r2SCAN on HSE06 geometries gives the F_O-N_O complex in bixbyite In₂O₃ (charge +1, spin 1/2, about C1 symmetry, nucleus: In with 5 O at 2.09 to 2.21 Å and 1 N at 2.54 Å, 2.54 Å from the atom with the most spin) an atomic spin population (Voronoi partitioning) of 0.012 electrons.
PBEsol on HSE06 geometries predicts that the P_Si-Cᵢ complex in 4H-SiC (4H polytype, charge 0, spin 1/2, on the hexagonal site of Si, about Cs symmetry, nucleus: P with 4 C at 1.67 to 1.82 Å, part of the defect, 1.67 Å from the atom with the most spin) has an atomic spin population (Voronoi partitioning) of 0.039 electrons.
DD-PBE0 on HSE06 geometries predicts that As on Si's site next to interstitial N in diamond cubic Si in Fd-3m (charge +1, spin 1/2, about C1 symmetry, nucleus: Si with 4 Si at 2.33 to 2.36 Å, 3.72 Å from the atom with the most spin, the higher in isotropic coupling's size of 2 such) (remark: this charge is never the stable one) has an atomic spin population (Voronoi partitioning) of 0.031 electrons.
r2SCAN on HSE06 geometries predicts that the C_Si-Cuᵢ complex in quartz (SiO₂) in P3₂21 (charge 0, spin 1/2, about C2 symmetry, nucleus: O with 1 C at 1.28 Å and 1 Si at 1.67 Å, 2.82 Å from the atom with the most spin, mean of 2 alike) has an atomic spin population (Voronoi partitioning) of 0.025 electrons.
HSE06 gives the F_O-N_O complex in monoclinic HfO₂ in P2₁/c (charge -1, spin 1/2, on the O site with 4 Hf at a mean 2.20 Å and the O site with 3 Hf at a mean 2.08 Å, about C1 symmetry, nucleus: Hf with 7 O at 2.04 to 2.24 Å, 3.53 Å from the atom with the most spin) an atomic spin population (Voronoi partitioning) of 0.011 electrons and an atomic d spin population ρd (PAW sphere) of 0.010 electrons.
r2SCAN on HSE06 geometries gives interstitial Ta in β-Si3N4 in P63/m (charge +3, spin 1, about S6 symmetry, nucleus: Si with 4 N at 1.72 to 1.75 Å, 4.55 Å from the atom with the most spin, mean of 6 alike) an atomic spin population (Voronoi partitioning) of 0.002 electrons.
PBEsol on HSE06 geometries predicts that the V_As-V_Ga complex in GaAs (charge -1, spin 1/2, about Cs symmetry, nucleus: Ga with 3 As at 2.47 Å, with the most spin) (remark: this charge is never the stable one) has an atomic spin population (Voronoi partitioning) of 0.352 electrons.
DD-PBE0 on HSE06 geometries gives the Hᵢ-Hᵢ complex in monoclinic ZrO₂ in P2₁/c (charge -1, spin 1/2, about C1 symmetry, nucleus: Zr with 7 O at 2.05 to 2.28 Å, 5.72 Å from the atom with the most spin) (remark: this charge is never the stable one) an atomic spin population (Voronoi partitioning) of 0.005 electrons.
DD-PBE0 on HSE06 geometries gives F on O's site next to a vacancy of N in Si2N2O in Cmc21 (charge -1, spin 1/2, about C1 symmetry, nucleus: Si with 1 O at 1.64 Å, 2 N at 1.74 to 1.76 Å and 1 Si at 2.52 Å, 3.6 Å from the atom with the most spin) an atomic spin population (Voronoi partitioning) of 0.092 electrons.